Crystal & System & Method & Remark & Transition level above valence band of β-Ga2O3 (+3/+2) [eV] \\
\hline
C on O's site with added H near the interface of amorphous Al2O3 on β-Ga2O3(-201) & 3.4 Å into the β-Ga2O3 from interface 1 & HISS & one site in one model; a metastable level in HSE06; includes a wider rearrangement of the stack; the same calculation in HSE06 missed its lab check & 3.61 \\